crystal & symmetry & case & method & remark & result \\
\hline
BiAsTe3 & R3m & - & r2SCAN+D3(BJ) & - & mean atomic volume 31.3 Å^3/atom \\
LaGa2 & P6/mmm & under uniaxial strain of +1% in the [1-100] direction & r²SCAN & - & lowest zone-centre optic mode frequency (negative when imaginary) 58.86 1/cm \\
ordered Sb2Se0.5S0.5 & P-3m1 & - & optPBE-vdW & - & heat of formation -0.12 eV per atom \\
MgCd4S4Se & Imm2 & - & PET-MAD-S 1.6 (machine-learned potential) & - & bulk modulus K 58 GPa \\
Hg2MgZnSe4 & Aem2 & - & r²SCAN & - & conduction-band effective mass 0.08 mₑ \\
Cd3Hg2STe4 & R3m & - & PET-OMat-S (machine-learned potential) & - & lowest zone-centre optic mode frequency (negative when imaginary) 17.38 1/cm \\
K7In5Sb4O16 & P2 & - & r2SCANh & - & computed minimum direct band gap 1.213 eV \\
AgAlSnS4 & C2 & - & HSE & - & ⟨dNN⟩ (Sn site, 4-fold coordination) 2.418 angstrom \\
Rb5RhSeO2 & P4/mmm & - & SevenNet-l3i5+D3(BJ) (machine-learned potential) & - & heat of formation -0.95 eV per atom \\
Sc4In3N7 & I4/mmm & under 3 GPa & r²SCAN & - & strong-absorption edge at α = 10 × 10⁴ cm⁻¹ 3.016 eV; reflectance at 589 nm 27.57 %; refractive index at 589 nm 3.192; k (589 nm) 0.238; refractive index at 193 nm 2.297; k (193 nm) 1.618 \\
Cs2CdSbH & P21/m & - & GGA-PBEsol & - & heat of formation -0.33 eV per atom \\
ZrTaMo6 & Amm2 & - & HSEsol & doubtful & near-Fermi-level density of states (DOS, window half-width ≈ 0.2 eV) 0.475 states/eV per atom \\
Li3AsO4 & P-43n & - & GGA-PBEsol & - & computed minimum direct band gap 3.845 eV \\
MgNiGaO4 & Imma & (100) plane strained biaxially by +0.5% & MACE-MPA-0 (machine-learned potential) & - & mean atomic volume 10.3 Å^3/atom \\
Pt2Ni2GeSi & P4mm & - & r2SCAN-L & - & near-Fermi-level density of states (DOS, window half-width ≈ 0.2 eV) 0.139 states/eV per atom \\
Au3NbS3Se & R3m & constrained to the Ag3NbS3Se lattice & GGA-PBEsol & - & Debye temperature from elastic constants 193.5 K \\